Calculated properties

crystal  symmetry  theory  density of states N(E) averaged over approximately E_F ± 0.2 eV [states/eV per atom]  mean Fermi velocity ⟨v_F⟩ [10⁵ m/s]
ScNbNi2  Pm  GGA-PBE  0.798  1.925